Computed values

NiCu8Pt3 in I-4m2, #119 was studied in DFT-PBEsol, where its volume equals 12 Å³/atom.
Within PET-OMat-S (machine-learned potential), In4Ga3Sb7 in R3m, #160 is found to have a formation energy of -0.1 eV/atom.